A Si atom (bonded to 4 Si at 2.34 to 2.35 Å; 2.6 Å from the defect's centre; 1.3 Å into the Si from the interface) at interstitial H (charge -1; 3.0 Å into the Si from the interface) in a stack of Si(111) with an overlayer of SiO2 was studied in r²SCAN ΔSCF on HSE06 geometries (remark: atoms' shifts narrowly missed their lab check; one small model of the interface; the frozen core made Si's shifts 12% too large in test molecules), where its change in the same atom's Si 2p binding energy on introducing the defect equals -0.59 eV.